First-principles data

Calculations on a freestanding sheet of MoTe2 (P-6m2, no. 187) (1 layer) with HSE06+BSE yield an E_b (lowest direct exciton) of 0.402 eV and a lowest dipole-allowed exciton energy of 1.089 eV.
Calculations on Y4HfZr2O12 (P-1) with DFT-r2SCAN (remark: doubtful) yield an electron band mass of 1.93 m₀.
With DFT-r2SCAN, we obtain for the (110) surface of Au6InSn3 (Cmc21) (13.9 Å film) a workfunction of 4.50 eV.
Calculations on the neutral Sn vacancy (site 2 of 2) in TaSn3Se8 (P-3m1, no. 164) (36-atom cell) with rev-vdW-DF2 yield a DOS within ~0.4 eV of E_F of 0.537 states/eV per atom.
With DFT (LDA), we obtain for a vanadium dopant on a Ti site (next to 3 C) in Ti4Ga2CN (P-3m1, no. 164) (1 in 16) a DOS within ~0.4 eV of E_F of 0.413 states/eV per atom.
With DFT-PBEsol, we obtain for the neutral Sr vacancy in SrGa2Te4 (Cccm, no. 66) (28-atom cell, from the pure elements) a formation energy E_f of 5.28 eV.
With MS-B86bl, we obtain for a neutral O interstitial in TiW (R3) (32-atom cell) (remark: doubtful: the average over energy may be far from the value at the Fermi level itself, and can even change the other way) a DOS within ~0.4 eV of E_F of 0.985 states/eV per atom.
Calculations on a (110) surface slab of Ba2SrZn (about 8 Å thick, with Ca for the outermost Ba) with DFT-r2SCAN yield a DOS within ~0.2 eV of E_F of 1.235 states/eV per atom.
With DFT-r2SCAN, we obtain for the (10-10) surface of PtNi5 (P-3m1) (4.4 Å film) an E_surf of 2.19 J/m2.
Calculations on an As dopant on a Ge site in SrCo3Ge2 (P6/mmm, no. 191) (1 in 12) with DFT (LDA) (remark: doubtful: it includes the strain energy of another functional's geometry) yield a substitutional energy of -0.33 eV.
With DFT-r2SCAN, we obtain for the (100) surface of Ba2Y2Ge2O (I4/mmm) (7.0 Å film) an E_surf of 1.05 J/m2.
Calculations on Mn5Fe2Ni3 (P4/mmm, no. 123) with DFT-r2SCAN (remark: doubtful: it relaxed to a cell whose proportions differ from the given one's by over 8%) yield a net spin moment of 2.66 μB/atom.
With DFT-HSE06, we obtain for IrPTe (P21/c, no. 14) a theoretical energy gap of 1.32 eV.
With AM05, we obtain for MgGa12 (Im-3, no. 204) a DOS within ~0.4 eV of E_F of 0.392 states/eV per atom.
With HISS, we obtain for the neutral Pt vacancy in a sheet of MnPt3O8 (36-atom cell) (remark: not the ground state; doubtful: the run may have ended in a false, metastable or unconverged electronic or spin state) an electron affinity (EA) of 7.21 eV.
With DFT-PBEsol, we obtain for a VWMo2Si8(010) slab (Cmm2, no. 35) (11.7 Å film) a theoretical energy gap of 0.00 eV.
With DFT-r2SCAN, we obtain for a Mn dopant on an Ag site (6-fold site) in Ag4TeO4S (P213, no. 198) (1 in 16) a length of lattice vector a of 8.770 Å, a mean shortest interatomic distance from the doping site of 2.064 Å and a relative change in volume per atom of 1.041 %.
With DFT-PBEsol, we obtain for TiPSe (Immm, no. 71) an atomic volume of 16.0 Å³ per atom.
With DFT-PBEsol, we obtain for a N dopant on an O site (5-fold site) in RbLiCrO4 (P63, no. 173) (1 in 24) a substitutional energy of 5.01 eV.
With PBEsol+DMFT, we obtain for a Mo dopant on a Cu site in stannite-type Cu2CdSnTe4 (1 in 8) a largest long-lived d-shell local moment in the paramagnetic state of 1.024 μ_B and a largest instantaneous d-electron local moment of 1.982 μ_B.
With mBEEF, we obtain for a neutral Y vacancy in Mg3Y3Au2Ga (P-62m) (27-atom cell) a DOS within ~0.4 eV of E_F of 0.651 states/eV per atom.
Calculations on a Fe5Ir(010) slab (Cmmm, no. 65) (4.3 Å film) with DFT-PBEsol yield a theoretical energy gap of 0.00 eV.
Calculations on the (110) surface of Y5Te (P4/mmm) (5.4 Å film) with DFT-r2SCAN yield a DOS within ~0.2 eV of E_F of 1.323 states/eV per atom.
With PET-OMat-S (machine-learned potential), we obtain for ordered Ta0.625Nb0.375N (Amm2, no. 38) a bulk elastic modulus of 341 GPa.